When La₂ZrPt₃Ge₄ in P4̄m2, tetragonal is calculated with r²SCAN, the Bader volume averaged over La sites is 21.6 Å^3, the Bader volume averaged over Zr sites is 15.4 Å^3, the Bader volume averaged over Pt sites is 24.3 Å^3 and the Bader volume averaged over Ge sites is 18.1 Å^3.